r²SCAN+rVV10 predicts that Cu3 Ga2 P4 [Amm2] has a crystallographic density Dx of 5.01 g/cm^3, a formation energy ΔEcp relative to the most competing phases of 30 meV per atom, an E_coh per atom of 3.90 eV/atom and an electronic DOS g(EF) of 0.22 per eV per atom. r2SCAN predicts that KAu [Fm-3m] has an average volume per atom of 37 A^3/atom. r2SCAN gives Ca2 O6 Pd1 Zr1 [Pmma] a net magnetic moment μ of 0.0 μ_B/atom. r²SCAN+rVV10 predicts that Ag1 B1 Se3 Zn1 [Pc] has a net magnetic moment μ of 0.0 μ_B/atom. r2SCAN gives Lu2 O5 Sr2 [P-3m1] an average volume per atom of 15 A^3/atom. r²SCAN+rVV10 gives Co1 Mn1 Se3 [Pca2_1] a net magnetic moment μ of 0.8 μ_B/atom. HSE06 gives LiMgCdAlTe4 [I-4] a calculated lowest direct bandgap of 2.81 eV. r2SCAN gives D019 Ni3Sn a shear modulus of elasticity of 74 GPa and an elastic modulus (E) of 197 GPa. r2SCAN gives the (013) surface plane of Ag1 O6 Sb1 Te1 [Imma] (remark: may be polar) a specific surface energy of 1.1 J m⁻². HSE06 gives Al1 O6 Ta1 Ti1 [P321] a calculated energy gap of 4.7 eV. r²SCAN+rVV10 gives XeBr2 [Pmma] a ΔEf of 0.0 eV/atom. r2SCAN gives LiTi9Co2C9 [P4/mmm] a crystallographic density Dx of 5.02 g/cm^3, a formation energy ΔEcp relative to the most competing phases of 78 meV per atom, an E_coh per atom of 6.56 eV/atom and an electronic DOS g(EF) of 0.17 per eV per atom. r²SCAN+U+rVV10 predicts that CuCoO3 [P-1] has a ΔEf of -0.8 eV/atom. r2SCAN gives InWN3 [Pbca] an average volume per atom of 14 A^3/atom. PBEsol gives the (151) surface of YNi2Pd4 [Cmmm] an electron work function of 4.3 eV. r2SCAN gives Si3 Ti2 Y2 [P2_1/m] a crystallographic density Dx of 4.20 g/cm^3, a formation energy ΔEcp relative to the most competing phases of 261 meV per atom, an E_coh per atom of 5.10 eV/atom and an electronic DOS g(EF) of 0.46 per eV per atom.